First-principles data

compound & case & method & remark & ⁹¹Zr nuclear quadrupole coupling constant (NQCC) [MHz] & EFG asymmetry parameter η \\
\hline
m-zirconium(IV) oxide & substitutional Ni on the Zr site, charge +1, spin 1/2, about C1 symmetry, nucleus: Zr with 7 O at 2.04 to 2.42 Å, 2.42 Å from the atom with the most spin & DFT-HSE06 & not checked against measurements; a lower, rearranged state exists & -48.8 & 0.48 \\